First-principles data

formula & space group & case & functional & remark & result \\
\hline
K2PbSeTe & P-1 & - & DFT (LDA) & - & computed widest gap in the density of states around EF 1.013 eV; computed electronic gap between occupied and empty levels 1.013 eV \\
MnFe₇ & Cmmm & - & DFT (r2SCAN) & - & magnetization M 2.8 μB/atom \\
Ba₂MgAl₃Ge₄ & P4̄m2 & V_Ge (q = 0) (site 2 of 3), 30-atom simulation cell, with respect to the elemental phases & DFT-PBEsol & - & formation energy 1.0 eV \\
Ti₂Al & Pnma & (0 1 0) surface, 9.0 Å thick film & hybrid DFT (HSE06) & doubtful: it includes the strain energy of another functional's geometry & γ_surf 2.2 J/m² \\
pyrite-type PdN₂ & - & Ru_Pd, substitution level 1/16 & DFT (r2SCAN) & - & computed electronic gap between occupied and empty levels 0.000 eV \\
CdHgTe2 & I-42d & (110) surface, 11.5 Å film & HISS & - & computed direct gap Eg,dir 1.758 eV \\
RhCo₃ & P6₃/mmc & Rh_Co (q = 0), in the cobalt-rich limit, using a cell of 24 atoms & hybrid DFT (HSE06) & doubtful: it includes the strain energy of another functional's geometry & formation energy 0.2 eV \\
TiW₆ & R3̄m & W_Ti (q = 0), cell size N_atoms = 28 & vdW-DF3-opt2 & - & average DOS within approximately ±0.4 eV of the Fermi level 0.431 states/eV per atom \\
SrPdP & I41md & (100) surface, 8.4 Å film & DFT (LDA) & - & computed energy band gap 0.0 eV \\
ZrAuAl₂ & P4/mmm & V_Au (q = 0), 32-atom simulation cell, with respect to the elemental phases & DFT-PBEsol & - & formation energy 2.6 eV \\
Co₃Ni₄Cu & P2/m & Ni_Co (q = 0) (site 1 of 2), cell size N_atoms = 32 & DFT-PBEsol & - & average DOS within approximately ±0.4 eV of the Fermi level 1.276 states/eV per atom; degree of spin polarisation around EF -63.88 %; M_tot per cell 27.37 Bohr magnetons; largest on-site spin moment 1.671 Bohr magnetons \\
WMo₁₁ & Immm & W_Mo (q = 0) (site 2 of 5), cell size N_atoms = 24 & HSEsol & - & average DOS within approximately ±0.4 eV of the Fermi level 0.441 states/eV per atom \\
TaNb₃C₄ & Pm3̄m & V_C (q = 0) (next to 6 Nb), 32-atom simulation cell, with respect to the elemental phases & SevenNet-0 (machine-learned potential) & - & formation energy 0.1 eV \\
AuAg₄Zn₄ & I4/mmm & (1 1 0) surface, 6.2 Å thick film & DFT (r2SCAN) & doubtful & WF 4.3 eV \\
PtPd₃Te₂Se₆ & P1 & - & PET-MAD-S 1.6 (machine-learned potential) & doubtful: it includes the strain energy of another functional's geometry & enthalpy of formation -0.3 eV atom⁻¹ \\
BaYPt2P2 & P-3m1 & (11-20) surface, 6.2 Å film & hybrid DFT (HSE06) & - & computed energy band gap 0.0 eV \\